r²SCAN predicts that Co5La2B4 in Fmmm has a heat of formation of -0.35 eV/atom.
r²SCAN gives Ba3Gd2IrO9 in P-3m1 a convex hull distance ΔE_hull of 2 meV per atom, a cohesive energy Ec of 5.87 eV/atom, a density of 7.45 g/cm3 and an E_form (SOC) of -2.749 eV/atom.